DFT results

* chromium diselenide (No. 194), neutral B in an interstitial position, +1% biaxial strain in the (0001) plane, 24-atom supercell: r²SCAN (remark: doubtful) net magnetic moment of the simulation cell (spin only) 9 Bohr magnetons, largest atomic spin magnetic moment 2.481 Bohr magnetons